Calculations on a surface W atom (bonded to 10 W, and to C of the adsorbate; level with the adsorbate-free surface's top heavy atom; one of 2 alike) beside the adsorbed product of the step Me* → CH2* + H* (earlier: Me is adsorbed alone) on bare W(110) (coverage 0.88 per nm²) with RPBE ΔSCF on r²SCAN+rVV10 geometries (remark: its lab check passed, but had no case like this; the product may have lower forms) yield a W 4f7/2 binding energy (referenced to the Fermi level, calibrated to one measured line) of 31.24 eV and an EB(W 4f7/2) − EB(substrate W 4f7/2) of -0.15 eV.